Calculated properties

We ran r2SCAN0 on OF2 (oxygen difluoride) (space group No. 41) and found that its computed smallest direct gap is 7.57 eV, its mass density is 1.89 g/cm^3 and its energy above the convex hull of competing phases is 105 meV atom⁻¹. When Sr4Mg3Zn5N8 (space group No. 156) is calculated with r2SCANh, the computed smallest direct gap is 2.01 eV, the mass density is 5.25 g/cm^3 and the energy above the convex hull of competing phases is 9 meV atom⁻¹. We ran HSE06+D3 on Zn4GaSbTe4 (space group No. 160) and found that its computed smallest direct gap is 1.71 eV, its mass density is 5.79 g/cm^3 and its energy above the convex hull of competing phases is 14 meV atom⁻¹. We ran DFT-HSE06 on Mg3MoAs2S2 (space group No. 194) and found that its computed smallest direct gap is 1.12 eV. We ran r2SCAN+U on CuMoO2 (space group No. 166) and found that its computed smallest direct gap is 2.52 eV. When LiSr2ReO6 (space group I4/m) is calculated with DFT-r2SCAN, the computed smallest direct gap is 2.34 eV. When Sn5PoTe4 (space group R3m) is calculated with DFT-HSE06, the computed smallest direct gap is 0.27 eV. When Cu4Mo5O17 (space group P-1) is calculated with DFT-HSE06, the computed smallest direct gap is 1.70 eV. When Sr2MgTeO6 (space group No. 87) is calculated with DFT-HSE06, the computed smallest direct gap is 4.58 eV. We ran DFT-HSE06 on CsCuPTe2Se (space group No. 14) and found that its computed smallest direct gap is 2.02 eV and its computed SOC-corrected band gap is 1.83 eV. We ran r2SCANh on LaBiTc2O10 (space group No. 1) and found that its computed smallest direct gap is 3.21 eV, its computed SOC-corrected band gap is 3.20 eV, its mass density is 5.31 g/cm^3 and its energy above the convex hull of competing phases is 11 meV atom⁻¹. We ran DFT-HSE06 on CsScO(CO3) (space group No. 189) and found that its computed smallest direct gap is 5.24 eV and its computed SOC-corrected band gap is 5.22 eV. When CuHg3O4 (space group No. 15) is calculated with r2SCAN+U, the computed smallest direct gap is 0.55 eV and the computed SOC-corrected band gap is 0.57 eV. We ran DFT-HSE06 on Cu2Pt4SiB2S10 (space group No. 17) and found that its computed smallest direct gap is 1.76 eV. We ran DFT-r2SCAN on Ge2N3H (space group No. 147) and found that its computed smallest direct gap is 3.12 eV. We ran DFT-HSE06 on ScTa3S6 (space group No. 182) and found that its computed smallest direct gap is 1.08 eV, its mass density is 6.97 g/cm^3 and its energy above the convex hull of competing phases is -53 meV atom⁻¹. We ran DFT-HSE06 on ZnSb2 (space group Pna21) and found that its computed smallest direct gap is 1.33 eV. When LiCuSn2Te2Se (space group No. 186) is calculated with DFT-HSE06, the computed smallest direct gap is 1.02 eV and the mass density is 5.99 g/cm^3. We ran PBE0 on LuCdF5 (space group No. 15) and found that its computed smallest direct gap is 7.41 eV, its mass density is 5.38 g/cm^3 and its energy above the convex hull of competing phases is 62 meV atom⁻¹. In experiments on GaSb (F-43m), the band gap is 0.73 eV (298 K). We ran DFT-HSE06 on GaSb (gallium(III) antimonide) (space group No. 55) and found that its computed smallest direct gap is 0.86 eV. We ran DFT-HSE06 on VWN2 (space group No. 57) and found that its computed smallest direct gap is 1.23 eV. We ran DFT-HSE06 on CsNaHg2F6 (space group No. 26) and found that its computed smallest direct gap is 3.07 eV. When BaZn3O4 (space group No. 36) is calculated with HSEsol, the computed smallest direct gap is 3.35 eV, the mass density is 6.28 g/cm^3 and the energy above the convex hull of competing phases is 36 meV atom⁻¹. When CuGaAlF7 (space group No. 74) is calculated with DFT-HSE06, the computed smallest direct gap is 3.23 eV and the computed SOC-corrected band gap is 3.12 eV.